The reaction hexyne → C6H10* (in which its C bonds to the surface's O; hexyne = 3-hexyne) on hydroxylated m-ZrO₂(1̄11) with 4.5 bridging OH/nm² (simulation cell cross-section 1.33 nm²) was studied in ωB97M-V//r2SCAN+rVV10 (remark: not checked against measurements), where its ΔE_rxn (separated reactants → adsorbed products) equals -0.43 eV.

Sn_Ga with added H near the a-HfO₂/a-InGa₃Zn₂O₈ interface (1.4 Å deep in a-InGa₃Zn₂O₈, measured from interface 1) was studied in r2SCAN (remark: one site in one model; includes a wider rearrangement of the stack; the passivant doesn't stay bonded at the defect; binding against interstitial H probably comes from the glass's unlike sites, not an attraction; not checked against measurements), where its energy to release H to an interstitial site 4.9 Å into amorphous InGa₃Zn₂O₈, Fermi level at mid-gap of amorphous InGa₃Zn₂O₈ equals 0.76 eV.

Within transition-state theory on optB88-vdW//r2SCAN+rVV10, the reaction Ru(dmpd)2 → C14H21Ru* + H* (by C-H scission; Ru(dmpd)2 = bis(2,4-dimethylpentadienyl)ruthenium) on pristine W(110) (1.13 nm² supercell, gas pressure 10 Pa) (remark: r2SCAN+rVV10 missed its lab check on sticking probabilities; crowded by its periodic images; the adsorbed molecule has a nearly broken bond) is found to have an activation energy of the reaction from the adsorbed state, from the local Arrhenius slope at 250 °C of 0.42 eV and a lg(k/s⁻¹) for the reaction starting from the adsorbed state, 250 °C of 8.6.

GaN (wurtzite), Y content 33.3% of cation sites ((0001) film, in-plane biaxial strain -1%, a single quasi-random Ga₃₂Y₁₆N₄₈ configuration) was studied in r2SCAN (remark: not checked against measurements), where its static relative permittivity εr normal to c at constant strain equals 11.50 and its clamped static relative permittivity along the c axis equals 14.36.

MoCl₅ on 4H-SiC(0001) terminated by one OH group per surface Si atom (coverage 1.02 × 10¹⁴ cm⁻², molecular state) was studied in HSE06-D3//r2SCAN+rVV10 (remark: not checked against measurements; the gap nearly closes, so it's sensitive to the cell and method; an idealized termination), where its binding energy to the surface (negative if bound) equals -0.61 eV.

Within r2SCAN, the C–O complex (C_N–Oᵢ) in β-Si₃N₄ (P6₃/m) (charge +1, Cs symmetry, local vibrational mode: the 2nd highest of 2, in a phonon gap) is found to have a fractional contribution of the defect's oxygen atom to the kinetic energy of the mode of 0.31, a kinetic energy fraction of the mode localized on a Si neighbor at 1.63 Å from the defect O of 0.30, a fractional contribution of the defect's carbon atom to the kinetic energy of the mode of 0.26 and a vibration angle of the defect's O atom with respect to the c-axis of 89 deg.

Within r2SCAN, an In atom (with a share of the trapped electrons; neighbours O at 2.15, 2.19, 2.33 and 2.42 Å; nearest metal Zn at 2.72 Å; 2.77 Å from the defect) at an O vacancy holding one H (charge -1; as H on metal; the missing O was bonded to 2 In and 2 Ga; nearest metals Ga at 2.1 Å, In at 2.4 Å, Ga at 2.4 Å, In at 2.8 Å and In at 3.2 Å) in amorphous InGaZnO4 (cooled at 270 K/ps) (remark: a learned potential made the glass; it may ionize in a larger cell; metals trap two of the electrons, and in HSE06 such forms are almost never as stable as charge +1; includes a lasting rearrangement of the glass) is found to have a defect-induced increase in the s-electron population of the atom's sphere of 0.21.

Within r2SCAN+rVV10//rev-vdW-DF2, CH₂CHCCH₂* → CH₂CHCCH* + H* on Ir(211) (remark: not checked against measurements) is found to have a reaction energy with each species adsorbed separately of -0.66 eV.